| crystal | space group | theory | result |
|---|---|---|---|
| kappa-phase Hf9W4Co | - | r²SCAN | minimum Hf–Co interatomic distance 2.55 Å; W–W nearest-neighbor distance 2.69 Å; minimum Hf–W interatomic distance 2.90 Å |
| Ca2C2I | P-1 | r²SCAN | C–C nearest-neighbor distance 1.28 Å; minimum Ca–C interatomic distance 2.42 Å; minimum Ca–I interatomic distance 3.24 Å |
| monoclinic RbBa(CO3)2 | C2/c, #15 | r²SCAN | minimum C–O interatomic distance 1.27 Å; minimum Ba–O interatomic distance 2.68 Å; minimum Rb–O interatomic distance 2.99 Å |
| Al2VF9 | P-3m1 | r2SCAN+U | minimum Al–F interatomic distance 1.80 Å; minimum V–F interatomic distance 1.93 Å |